{"formula": "H interstitial near SiO2 on polar-face 4H-SiC", "case": "4.6 Å into the 4H-SiC from interface 1, the Si face, (0001), of 4H-SiC against SiO2, bonded to 1 C + 1 Si at charge +1, bonded to 3 Si at charge -1", "xc": "HISS", "remark": "one site in one model; a metastable level in HSE06; its depth differs with its charge; the same calculation in HSE06 missed its lab check", "Et − Ev (0/-1), 4H-SiC [eV]": 1.56}